ωB97M-V/SMD//B3LYP-D4 with no outer waters predicts that the aqueous [V(C$_{3}$H$_{2}$O$_{4}$)(H$_{2}$O)$_{4}$]⁺ ion (octahedral, triplet, ligand bound by 2 carboxyl O; ligand, in any protonation state: malonate) has a smallest Wiberg index between vanadium and a coordinated carboxyl oxygen of 0.53, a largest Wiberg bond index between V and a carboxyl O of the ligand of 0.57, a lowest V–O(H2O) WBI of 0.31 and a maximum V–OH₂ Wiberg bond index of 0.34.